Computed values

An O atom (bonded to C and Si; one of 2 alike) of intact adsorbed Si(OEt)4 on clean β-Si₃N₄(0001) surface (surface concentration Γ = 0.67 nm⁻²) was studied in r2SCAN ΔSCF on r2SCAN+rVV10 geometries (remark: its lab check passed, but had no case like this; the surface is metastable, as it has a lower form; partly dissociated, with a bond stretched by over 18%), where its O 1s BE (vs. E_vac of the adsorbate-free surface, one-point calibration to experiment) equals 537.82 eV.